DFT results

La2Mn17 (R-3m)
functional: DFT-r2SCAN
remark: doubtful
density of states within about 0.4 eV of the Fermi level: 0.965 states/eV per atom
spin polarisation near the Fermi level: -10.43 %
largest spin moment on one atom: 3.077 μB

Sr2CuNiO3Se (P4/nmm)
functional: SOGGA
density of states within about 0.4 eV of the Fermi level: 0.415 states/eV per atom
spin polarisation near the Fermi level: 6.95 %
largest spin moment on one atom: 0.760 μB

PtPdV6Si4 (Pm)
functional: DFT-PBEsol
density of states within about 0.4 eV of the Fermi level: 0.747 states/eV per atom

ordered In0.625Ga0.375P (C2/m)
functional: DFT-PBEsol
remark: doubtful
density of states within about 0.4 eV of the Fermi level: 0.447 states/eV per atom

Nb2Pt2S6TeSe (Cm)
functional: GFN1-xTB (tight binding)
density of states within about 0.4 eV of the Fermi level: 0.611 states/eV per atom

Ga8Si3GeO4 (C2), -1.5% biaxial strain in the (100) plane
functional: DFT-r2SCAN
density of states within about 0.4 eV of the Fermi level: 0.073 states/eV per atom
energy relative to the unstrained cell: 4.393 meV/atom
mean in-plane stress, positive in tension: -2.812 GPa

BaSrCo4P8 (P4/mmm), +3% biaxial strain in the (001) plane
functional: DFT-PBEsol
density of states within about 0.4 eV of the Fermi level: 0.551 states/eV per atom
mean in-plane stress, positive in tension: 6.087 GPa

NbW2Mo3Co7 (R3m), -1.2% biaxial strain in the (0001) plane
functional: DFT-r2SCAN
density of states within about 0.4 eV of the Fermi level: 1.073 states/eV per atom
spin polarisation near the Fermi level: -23.00 %
largest spin moment on one atom: 1.767 μB
energy relative to the unstrained cell: 5.696 meV/atom
mean in-plane stress, positive in tension: -5.744 GPa

AlInBi4Se8 (P2/m), +2% uniaxial strain along [100]
functional: LAK
density of states within about 0.4 eV of the Fermi level: 0.351 states/eV per atom

CuInSe2 (copper indium diselenide) (C2/m)
functional: vdW-DF-C09
density of states within about 0.4 eV of the Fermi level: 0.343 states/eV per atom

MnCd2Bi3S6 (C2/m)
functional: DFT-HSE06
remark: not the ground state
density of states within about 0.4 eV of the Fermi level: 0.298 states/eV per atom
spin polarisation near the Fermi level: 11.96 %
largest spin moment on one atom: 3.508 μB

Co2Ni3Pt5Cu6 (P1), P1 order with 47% unlike pairs
functional: DFT-HSE06
density of states within about 0.4 eV of the Fermi level: 0.334 states/eV per atom
spin polarisation near the Fermi level: -15.53 %
largest spin moment on one atom: 2.399 μB

CuCrO4 (copper chromate) (Cmcm)
functional: HLE17
remark: doubtful: this method may have relaxed the cell to another structure than the given one
density of states within about 0.4 eV of the Fermi level: 0.296 states/eV per atom

Zr8Cu2FeNi (P422)
functional: DFT-HSE06
density of states within about 0.4 eV of the Fermi level: 0.839 states/eV per atom

VMo2PtTe8 (P2/m)
functional: DFT (LDA)
density of states within about 0.4 eV of the Fermi level: 0.687 states/eV per atom
spin polarisation near the Fermi level: 17.17 %
largest spin moment on one atom: 1.340 μB

Li2Sn3SiTe6 (C2/m)
functional: DFT-HSE06
density of states within about 0.4 eV of the Fermi level: 0.306 states/eV per atom

Zr2IrCo (R-3m), on the lattice of Ti2IrCo
functional: HSE12s
density of states within about 0.4 eV of the Fermi level: 0.337 states/eV per atom
largest spin moment on one atom: 1.862 μB

Hf3Ta4TiSi4 (Amm2), +1% biaxial strain in the (001) plane
functional: DFT-r2SCAN
density of states within about 0.4 eV of the Fermi level: 0.504 states/eV per atom
energy relative to the unstrained cell: 3.845 meV/atom
mean in-plane stress, positive in tension: 3.584 GPa

NbW3Ni4Ge4 (Pm)
functional: DFT-PBEsol
density of states within about 0.4 eV of the Fermi level: 0.481 states/eV per atom

AgCu3Se2 (C2/m)
functional: r2SCAN+SOC
density of states within about 0.4 eV of the Fermi level: 0.113 states/eV per atom

V2CoAuNi8 (P-4m2)
functional: DFT-PBEsol
density of states within about 0.4 eV of the Fermi level: 1.106 states/eV per atom
spin polarisation near the Fermi level: -25.34 %
largest spin moment on one atom: 1.523 μB

Zr2S2SeTe (P21/m)
functional: AM05
density of states within about 0.4 eV of the Fermi level: 0.200 states/eV per atom

Ti4Ru3Cu (Fmmm)
functional: DFT-r2SCAN
density of states within about 0.4 eV of the Fermi level: 0.574 states/eV per atom
energy relative to the Pmmm order: 3.998 meV/atom

PuRu2 (P63/mmc)
functional: TASK
remark: doubtful
density of states within about 0.4 eV of the Fermi level: 1.632 states/eV per atom
spin polarisation near the Fermi level: 57.59 %
largest spin moment on one atom: 5.341 μB